Calculated properties

When Be2Cd3STe4 (Imm2, orthorhombic) is calculated with PBEsol+D3(BJ) (remark: doubtful: it includes the strain energy of another functional's geometry), the excess enthalpy over a mechanical mixture of Imm2 Be5STe4 and Imm2 Cd5STe4 is 10.42 meV per atom.